When the reaction Sn* + 4 F* + 3 H(Me2amd)(g) → Sn vacancy + SnF(Me2amd)3(g) + 3 HF(g) (Me2amd = N,N'-dimethylacetamidinate) at a top Sn atom (originally bonded to 6 F) on SnF4(001) (cell area 1.65 nm²) is calculated with r2SCAN+rVV10 (remark: this method missed its lab check on which materials etch), the overall reaction energy per removed atom is 4.52 eV.
We ran HSE06-D3(BJ)//r2SCAN+rVV10 on the reaction Hf* + 4 F* + 2 CH3CN(g) → Hf vacancy + HfF4(CH3CN)2(g) at a top Hf atom (originally bonded to 6 F; already out on the surface, 6.3 Å from its lattice site) on fluorinated monoclinic HfO2(-111), with 18.3 F per nm² (in a rebuilt form of the surface, 1.31 nm² cell) (remark: not checked against measurements; the surface has many rebuilt forms, and lower ones may exist; the surface is metastable, as it has a lower form) and found that its overall reaction energy per removed atom is 1.21 eV.